Simulation summary

PBEsol run on V3MoB4 (Pm) finished: electronic DOS in a window of about ±0.4 eV centered on the Fermi energy = 0.381 states/eV per atom, G_VRH = 234.5 GPa, aggregate Young's modulus Y (VRH) = 558.0 GPa, highest zone-center phonon frequency of the computed cell = 764.3 cm-1, mixing energy relative to VB and MoB in the Pnma structure = -15.32 meV atom⁻¹, Poisson's ratio (Hill) = 0.190
OFR2 run on L12 Ni₃Sn, substitutional Y on the Sn site, 1 of 8 replaced finished: electronic DOS in a window of about ±0.4 eV centered on the Fermi energy = 0.856 states/eV per atom
HSE06 run on Ti₈CO₄ (P4̄m2, No. 115), neutral Ti self-interstitial, 26-atom supercell finished: electronic DOS in a window of about ±0.4 eV centered on the Fermi energy = 0.377 states/eV per atom
r2SCAN run on AgF (P6₃/mmc, No. 194), neutral F vacancy defect, 36-atom supercell finished: mean outward displacement of first-shell atoms from the defect site = -0.143 Å, maximum host-atom displacement = 0.149 Å
r2SCAN+D3(BJ) run on α-V₂O₅ (Pmmn, No. 59) finished: CBM effective mass = 2.74 m0
r2SCAN+SOC run on BaPtIn₃ (P4/nmm, No. 129) (remark: doubtful) finished: electronic DOS in a window of about ±0.2 eV centered on the Fermi energy = 0.547 states/eV per atom
HSE12s run on ZrNbRuC (112̄0) surface (P6̄m2, No. 187), 7.8-Å-thick slab (remark: doubtful: it includes the strain energy of another functional's geometry) finished: surface energy = 2.26 J/m^2
r2SCAN run on HfNi₉Si₂ (P4/mmm, No. 123), neutral Hf antisite on the Si site, relative to the pure elements, supercell of 48 atoms finished: ΔEf = 0.25 eV
EV93 run on Ba₂HfFeO₆ (Fm3̄m, No. 225), neutral Hf antisite on the Ba site, 30-atom supercell (remark: doubtful) finished: electronic DOS in a window of about ±0.4 eV centered on the Fermi energy = 0.120 states/eV per atom, spin polarization near EF = 17.40 %, total magnetic moment per cell = 3.995 μB, highest spin magnetic moment among all atomic sites = 3.992 μB
PBEsol run on Hf₃Co₄Ge₂Si₂ (Immm, No. 71), neutral Ge vacancy defect, relative to the pure elements, supercell of 33 atoms finished: ΔEf = 3.04 eV
r2SCAN+rVV10 run on MgScNiCu (110) surface (F4̄3m, No. 216), 4.4-Å-thick slab finished: electronic DOS in a window of about ±0.2 eV centered on the Fermi energy = 0.872 states/eV per atom
PET-OMat-S (machine-learned potential) run on Mn₂Zn₅ (C2/c, No. 15) (remark: not the ground state) finished: formation energy = 0.01 eV/atom
PBEsol run on KAl2NbO6 (C2/c) finished: lowest q = 0 optical phonon frequency ν_opt (minus sign if imaginary) = 23.26 cm-1
WC run on SrLaAgSe₃ (100) surface (P2₁/m, No. 11), 22.9-Å-thick slab (remark: doubtful: it includes the strain energy of another functional's geometry) finished: surface energy = 0.79 J/m^2
r2SCAN run on NbPdGe (Pnma, No. 62) finished: formation energy = -0.53 eV/atom
HISS run on YZnPS (R3̄m, No. 166) finished: CBM effective mass = 0.36 m0